Calculated properties

## ZrMg₄Sc (Pmmm)
r2SCAN results
average volume per atom: 23 Å³/atom

## NbMgF₆ (C2/m)
r2SCAN results
average volume per atom: 14 Å³/atom

## Rh₅Sc₂B₂Sb (P4/mbm)
r2SCAN results
average volume per atom: 14 Å³/atom

## Sn₃Al₂Ca₃ (Pnma)
r2SCAN results
average volume per atom: 27 Å³/atom

## Cu₄Sc₂YGe₂Si₂ (Immm)
r2SCAN results
average volume per atom: 16 Å³/atom

## AlY₄Si₄ (C2/m)
r2SCAN results
average volume per atom: 21 Å³/atom

## PbCd2UO6 (R-3)
r2SCAN results
average volume per atom: 15 Å³/atom

## LaTaN2S (P4mm)
r2SCAN results
average volume per atom: 18 Å³/atom